DFT results

compound	case	theory	remark	energy of the heaped or upright form less the flat-lying form [eV]
Mn_4 on NH-terminated TiN(111), NH filling every site of the next N layer	non-reacted adsorption configuration	r2SCAN+rVV10	this method missed its lab check; rests on an intact structure that is metastable against reacting with the surface; an idealized termination	-0.02
Pd4 cluster on Ru(0001)	non-reacted adsorption configuration	PBEsol	the same calculation in r2SCAN+rVV10 missed its lab check; a larger cell may hold a lower, longer shape	1.61
gold cluster containing 3 atoms on alpha-cristobalite SiO2(101), single silanol density 4.9 per nm²	non-reacted adsorption configuration	r2SCAN+rVV10	this method missed its lab check; the flat form isn't level	-0.05
Pd_2 supported on CH3-passivated Si(111), every top-layer Si atom capped by a single CH3	non-reacted adsorption configuration	r2SCAN+rVV10	this method missed its lab check; an atom lies within the surface; a lower flat form between the capping groups may have been missed; a much lower form may have been missed; rests on an intact structure that is metastable against reacting with the surface; a lower structure may have been missed; the heaped form may be barely stable, or a saddle	-0.93
Sn_4 on α-Al2O3(0001) with 15.3 μ-OH per nm² (hydroxylated surface)	non-reacted adsorption configuration	HSE06+D3(BJ)//r2SCAN+rVV10	the same calculation in r2SCAN+rVV10 missed its lab check; may include a change of the surface itself; the flat form isn't level	-0.11
a 5-atom Cu cluster on Ag(111)	unreacted with the surface	PBEsol	the same calculation in r2SCAN+rVV10 missed its lab check	0.28
rhodium cluster (n = 6) on a bare TaC(100) substrate	non-reacted adsorption configuration	RPBE	the same calculation in r2SCAN+rVV10 missed its lab check; a larger cell may hold a lower, longer shape	0.16
5-atom Ru cluster on a free-standing MoS2 monolayer with 1/16 of the top-layer S atoms removed	non-reacted adsorption configuration	PBEsol	the same calculation in r2SCAN+rVV10 missed its lab check	-1.14
Bi_4/c-TaN(100) (clean surface, distorted cubic substrate)	non-reacted adsorption configuration	RPBE	the same calculation in r2SCAN+rVV10 missed its lab check; a soft, vacancy-free slab, unlike the real crystal	1.12
a 3-atom Ta cluster on monolayer WSe2	unreacted with the surface	rev-vdW-DF2	the same calculation in r2SCAN+rVV10 missed its lab check	0.72
bismuth cluster (n = 6) on a bare monoclinic-phase HfO2(-111) substrate	non-reacted adsorption configuration	HSE06+D3(BJ)//r2SCAN+rVV10	the same calculation in r2SCAN+rVV10 missed its lab check; the flat form isn't level	-1.13